With r²SCAN, we obtain for Ba2Pt4InSn in P-3m1 a 5p orbital population per Ba atom (occupied states) of 6.0, a normalized first moment of the occupied Ba 5p projected density of states about E_F of -13.63 eV, a 5d orbital population per Pt atom (occupied states) of 9.2, a normalized first moment of the occupied Pt 5d projected density of states about E_F of -2.95 eV, a 5s orbital population per In atom (occupied states) of 1.3 and a normalized first moment of the occupied In 5s projected density of states about E_F of -6.25 eV.
Calculations on YSc2Au4Si4 in Immm with r²SCAN yield a ⟨ε_2^inter⟩ (800–2500 nm) of 23.
With r²SCAN, we obtain for the Zr-Ti-Pd-Au compound ZrTiPdAu in P4mm a modulus of the Ti atomic spin moment with SO coupling of 0.35 Bohr magnetons.
With r²SCAN, we obtain for the gadolinium scandium oxide Gd3ScO6 in Cmc21 a magnetic moment per atom of 0.00 μB per atom.
Calculations on the Co-Zn-In compound CoZnIn in Pmmm with r²SCAN yield a 3d orbital population per Co atom (occupied states) of 8.0, a normalized first moment of the occupied Co 3d projected density of states about E_F of -1.57 eV, a 3d orbital population per Zn atom (occupied states) of 10, a normalized first moment of the occupied Zn 3d projected density of states about E_F of -6.91 eV, a 5s orbital population per In atom (occupied states) of 1.2 and a normalized first moment of the occupied In 5s projected density of states about E_F of -5.98 eV.
With r²SCAN, we obtain for Fr2CO3·3H2O in P2/c a ⟨V_Bader⟩(Fr) of 39.5 Å^3, a ⟨V_Bader⟩(H) of 1.8 Å^3, a ⟨V_Bader⟩(C) of 3.3 Å^3 and a ⟨V_Bader⟩(O) of 18.0 Å^3.
Calculations on the cobalt rhodium antimonide CoRhSb6 in C2/m with r²SCAN yield an EFG tensor eigenvalue V_zz for Co of -1.86 ×10²¹ V/m², an EFG asymmetry parameter η at the Co site of 0.46, an absolute value of the nuclear quadrupole coupling constant of cobalt of 18.9 MHz, a highest NQR transition frequency for Co of 3.96 MHz, an EFG tensor eigenvalue V_zz for Rh of -2.49 ×10²¹ V/m² and an EFG asymmetry parameter η at the Rh site of 0.39.
Calculations on the Ti-Nb-Rh compound Ti5NbRh6 in Immm with r²SCAN yield a 450 nm reflectance of 51 %, a 550 nm reflectance of 55 %, a 633 nm reflectance of 59 % and a 650 nm reflectance of 60 %.
Calculations on the cerium magnesium chloride CeMgCl6 in C2/m with r2SCAN+rVV10 yield a ⟨V_Bader⟩(Ce) of 17.7 Å^3, a ⟨V_Bader⟩(Mg) of 5.5 Å^3 and a ⟨V_Bader⟩(Cl) of 31.3 Å^3.
Calculations on the lanthanum tin telluride La2SnTe5 in Pbam with r2SCAN+rVV10 yield a DOS at the Fermi level of 0.33 per eV per atom.
With r²SCAN, we obtain for the calcium scandium gold silicide CaScAu2Si2 in P-6m2 an abs. cross section per particle volume (small sphere in water, 400–700 nm) of 13 μm²/μm³ and an abs. cross section per particle volume (small sphere in water, 700–1350 nm) of 7.8 μm²/μm³.
Calculations on Sc4PS4 in I4/m with r²SCAN yield a ⟨q_Bader⟩(Sc) of 1.77 e, a ⟨q_Bader⟩(P) of -1.51 e and a ⟨q_Bader⟩(S) of -1.39 e.